Calculated properties

According to rVV10, a sheet of HfZrS2Te2 (space group P2/m) (3 layers) has a work function of 5.18 eV.
At the SevenNet-0 (machine-learned potential) level, SbVO4 (space group No. 14) (remark: not the ground state) shows a bulk modulus of 178 GPa.